With SCAN, we obtain for Sc3LaAs4Se4 (space group Pm, monoclinic) (remark: doubtful: it includes the strain energy of another functional's geometry) a ΔEf of -1.4 eV/atom.

Calculations on Fe4WTa (space group P-3m1, trigonal) with GAM (remark: doubtful: it includes the strain energy of another functional's geometry) yield a ΔEf of 0.1 eV/atom.

Calculations on ZnGeO3 (space group Cmcm) with optB88-vdW yield a ΔEf of -1.6 eV/atom.

Calculations on GaZnMg (space group P6_3/mmc, hexagonal) with PBEsol yield a ΔEf of -0.1 eV/atom.

With LDA, we obtain for CoTeCl (space group C2/m, monoclinic) (remark: doubtful: it includes the strain energy of another functional's geometry) a ΔEf of -0.5 eV/atom.

With r²SCAN, we obtain for Ag3RuF7 (space group Cm) (remark: doubtful: it includes the strain energy of another functional's geometry) a ΔEf of -1.5 eV/atom.

Calculations on LiS (dilithium disulfide) (space group P6_3/mmc, hexagonal) with PET-OMat-S (machine-learned potential) yield a ΔEf of -1.0 eV/atom.

Calculations on AlPtNb (space group P-62m, hexagonal) with PET-OMAD-S (machine-learned potential) yield a ΔEf of -0.6 eV/atom.

Calculations on BiPtS (space group P2_13, cubic) with HSE06 yield a ΔEf of -0.4 eV/atom.

With HSE06, we obtain for Zn2Hg4Se5Te (space group P3m1, trigonal) (remark: doubtful: it includes the strain energy of another functional's geometry) a ΔEf of -0.4 eV/atom.

Calculations on Pd3MoSi5 (space group P3m1, trigonal) with r²SCAN yield a ΔEf of -0.1 eV/atom.

With RPA@r²SCAN, we obtain for ordered Ta0.5Nb0.5W2 (space group C2/m, monoclinic) a ΔEf of -0.1 eV/atom.

Calculations on Al2CoTeO8 (space group Cmmm, orthorhombic) with LAK (remark: doubtful: it includes the strain energy of another functional's geometry) yield a ΔEf of -2.1 eV/atom.

Calculations on Sn2Al6Mn (space group P-62m, hexagonal) with r²SCAN yield a ΔEf of 0.1 eV/atom.

With r²SCAN, we obtain for PdSn6 (space group P4/mmm) a ΔEf of 0.0 eV/atom.

With PBEsol, we obtain for Cr3Ti5C2N2 (space group C2, monoclinic) a ΔEf of -0.8 eV/atom.

Calculations on Co3Mn2Ge (space group P-3m1, trigonal) with r²SCAN yield a ΔEf of -0.3 eV/atom.

With HSE06, we obtain for Al8Ag2Ni3Rh3 (space group P4/mmm, tetragonal) a ΔEf of -0.7 eV/atom.

Calculations on HgLiPS4 (space group I-4, tetragonal) with r²SCAN yield a ΔEf of -0.6 eV/atom.

With r²SCAN, we obtain for Sc4Bi2SeS (space group I-4m2) a ΔEf of -1.3 eV/atom.

Calculations on AgHg2GaSe3S (space group Cm) with PET-OMat-S (machine-learned potential) yield a ΔEf of -0.3 eV/atom.

With PBEsol, we obtain for HfV2NiSi4 (space group Pm) a ΔEf of -0.5 eV/atom.

With HSE06, we obtain for Ga3ZnTi2 (space group Cmmm, orthorhombic) a ΔEf of -0.5 eV/atom.

With HSE06, we obtain for Pt2MnMgN (space group P4/mmm, tetragonal) (remark: not the ground state; doubtful: it includes the strain energy of another functional's geometry) a ΔEf of -0.3 eV/atom.